DFT-r2SCAN run on GaN, iron replacing gallium paired with a hydrogen interstitial, net magnetization 5 μB (q = +1), 4 μB (q = 0), metastable geometry for q = +1 (remark: such values missed their lab check) finished: Franck–Condon energy EFC in final charge state +1, from the ground-state geometry of initial charge state 0 = 0.52 eV, Franck–Condon energy EFC in final charge state 0, from the ground-state geometry of initial charge state +1 = 1.28 eV
RPBE//rev-vdW-DF2 run on TiF₄(g) + 6 SiH₃Cl(g) → TiSi₂(s) + SiF₄(g) + 3 SiH₂Cl₂(g) + 6 H₂(g) (remark: this method missed its lab check, putting depositions too far uphill) finished: electronic contribution to the reaction energy = -0.69 eV, Gibbs free energy change at 200 °C for gaseous reactants and products each at 1 bar = -1.97 eV, Gibbs free energy change at 300 °C for gaseous reactants and products each at 1 bar = -2.20 eV, Gibbs free energy change at 400 °C for gaseous reactants and products each at 1 bar = -2.45 eV
optB88-vdW//rev-vdW-DF2 run on adlayer of CO on Al/Cu-terminated η2-CuAl(001) (axes b < c < a), slab cell with a surface area of 1.23 nm² (remark: not checked against measurements; the surface itself rearranges; a forced packing, past saturation) finished: mean adsorption energy per adsorbate at 13.0 per nm² (negative values mean binding) = -0.54 eV
LAK on r²SCAN geometries run on InAlP₂ (P-4m2) with 1.56% of the P sites occupied by Se (3.4×10²⁰ cm⁻³), ordered alloy, periodic dopants in charge state q = 0, undoped lattice parameters from r2SCAN, w/o SOC (remark: the same calculation in HSE06 missed its lab check) finished: computed ΔEg (undoped host, same electron density, jellium background) = 0.001 eV
DFT-r2SCAN run on Al₃Ni₂ (P3̄m1) finished: lattice parameter a = 4.005 Å, c lattice constant = 4.869 Å; vs measured: a = 4.04 Å (δ, hP5)
B3LYP-D4/C-PCM run on third transition state in the aqueous cleavage of the Si-O bond of SiF3-OAl(OH)2(H2O) (a cluster model of a silicate of Al) by H3PO4, 3 further explicit waters, etchant at 1 mol/L, associative path; at this point: Si-O forms finished: Si–O distance to the leaving group = 1.783 Å, modulus of the imaginary frequency ωi = 30 cm^-1, d(Si–O) of the forming bond = 3.290 Å, attack angle relative to the bond to the leaving group = 71 deg
r²SCAN+rVV10 run on amorphous TiO2, reaction Ti-O + HBr → Ti-Br + H-O of one molecule with one Ti-O bond, at one 1.74 Å bond picked as typical, with the attacked Ti bonded to 6 O, and the leaving O to 2 Ti at an angle of 165° to the bond (remark: this method missed its lab check on reaction energies; a learned potential made the glass; other bonds change too; the search is unsure in glasses with a metal; the molecule splits at another bond first; the attacked bond doesn't fully break) finished: Gibbs energy of reaction ΔrG (25 °C, all partial pressures 1 bar) = 2.28 eV, Gibbs energy of reaction ΔrG (400 °C, all partial pressures 1 bar) = 2.93 eV, Gibbs energy of reaction ΔrG (900 °C, all partial pressures 1 bar) = 3.77 eV
HSE06 on r²SCAN+rVV10 geometries run on calcium and tantalum co-doped Hf₀.₅Zr₀.₅O₂, monoclinic P21/c polymorph, 6.25% and 12.5% of cation sites respectively, fully relaxed, single Hf₁₃Zr₁₃Ta₄Ca₂O₆₄ SQS (remark: not checked against measurements) finished: relative energy with respect to the ferroelectric Pca2_1 phase = -77.7 meV per formula unit
DFT-r2SCAN run on amorphous Ga-Zn oxide (Ga:Zn = 2:1), O atom (bonded to 2 Ga and 1 Zn; 2.65 Å from the defect) at an O vacancy with one H 4.1 Å away (charge -1; as H on metal; the missing O was bonded to 2 Ga and 1 Zn; the metals nearest to the vacant site are Zn at 1.3 Å, Ga at 1.4 Å, Ga at 2.5 Å, Ga at 3.3 Å and Ga at 3.7 Å) (remark: such values missed their lab check; a learned potential made the glass; metals trap two of the electrons; includes a lasting rearrangement of the glass) finished: ¹⁷O NMR quadrupolar coupling parameter C_Q = 5.25 MHz, quadrupole asymmetry parameter η = 0.55
PBEsol on r²SCAN geometries run on VN (P-6m2), In migration by the vacancy mechanism, starting from In on N's site and a vacancy of N, whose lowest pair has In moved to V's site (remark: not checked against measurements; a structure wasn't relaxed in its final electronic state; the host rearranges differently round the pair and the lone vacancy) finished: binding energy of the solute–vacancy pair (positive values mean binding) = 1.22 eV
r²SCAN on r²SCAN+rVV10 geometries run on bare Ru(0001), C atom (bonded to H, 2 C and Hf; one of 6 alike) of intact adsorbed HfCp2Me2, coverage 0.99 per nm² (remark: partly dissociated, with a bond stretched by over 18%) finished: net Bader charge of the carbon atom in the ground state = -0.19 e, final-state partial charge on C from Bader analysis, including the charge of the core hole = -1.29 e, Bader electrons gained by the adsorbate upon core-hole creation (overestimates the charge transfer) = 0.79, initial-state ΔBE(C 1s) range across like atoms (max − min) = 0.35 eV
harmonic transition-state theory on r²SCAN+rVV10//rev-vdW-DF2 run on reaction Zr(CH3O)(MeCp)2(CH3)* + H* → Zr(MeCp)2(CH3)* + CH3OH* on Al-terminated D023-ZrAl3(110) (remark: the same calculation in rev-vdW-DF2 missed its lab check on barriers; the saddle is only one stage's, and another may be higher; the barrier may be too low, as DFT didn't follow the whole path; DFT didn't follow the whole path) finished: log10 of the site-normalized forward rate constant in s⁻¹ at unit coverages, 200 °C = -11.2, log10 of the site-normalized forward rate constant in s⁻¹ at unit coverages, 300 °C = -6.9, log10 of the site-normalized forward rate constant in s⁻¹ at unit coverages, 400 °C = -3.8, log10 kb (s⁻¹ per site, unit coverages) at 300 °C = 0.3